Computed values

* ML WSe₂, one impact of a neutral 35 eV Ar atom, θ_i = 0°, aim point 0.1 Å off the centre of the largest gap between the top atoms, impact parameters 1.81 Å and 1.94 Å to two Se atoms at the top, T = 0 K: PBEsol molecular dynamics (remark: not checked against measurements; one trajectory, not a mean) highest recoil energy among substrate atoms 2.66 eV